Computed values

Crystal & Symmetry & Functional & Remark & net magnetization [Bohr magnetons per atom] \\
\hline
Zr2Cr3Si5 & P1 & r2SCAN meta-GGA & - & 0.00 \\
Zr$_{5}$FeAu$_{2}$ & R$\bar{3}$m & r2SCAN meta-GGA & - & 0.21 \\
LiBeSc$_{5}$V$_{2}$N$_{8}$ & P3m1 & r2SCAN meta-GGA & - & 0.00 \\
Mo$_{3}$O$_{8}$ & Cmmm & r2SCAN+rVV10 & - & 0.00 \\
Li$_{2}$CuAs & F$\bar{4}$3m & r2SCAN meta-GGA & - & 0.00 \\
chromium diselenide & P$\bar{3}$m1 & r2SCAN+rVV10 & - & 0.77 \\
Cu$_{5}$O$_{7}$ & C2/c & r2SCAN meta-GGA & the magnetic order is undecided & 0.06 \\
Mn$_{5}$Ga$_{3}$ & P4/mmm & r2SCAN meta-GGA & - & 0.00 \\
ScCo2Pt & Fmmm & r2SCAN meta-GGA & the magnetic order is undecided & 0.91 \\
Sb2Te2S & R-3m & rev-vdW-DF2 & - & 0.00 \\
Mn$_{5}$AgGe$_{4}$ & Cm & r2SCAN meta-GGA & the magnetic order is undecided & 0.00 \\
Fe$_{3}$(OH)$_{9}$·H$_{2}$O & R3 & r2SCAN+U+rVV10 & - & 0.07 \\
ScSb$_{3}$Te$_{6}$ & C2/c & r2SCAN+rVV10 & - & 0.00 \\
MgBe2H6 & P21 & r2SCAN meta-GGA & - & 0.00 \\
CsLiFeCrV$_{2}$O$_{9}$ & P2$_{1}$/m & r2SCAN meta-GGA & the magnetic order is undecided & 0.13 \\
CrWO4 & I41md & r2SCAN+U & - & 0.67 \\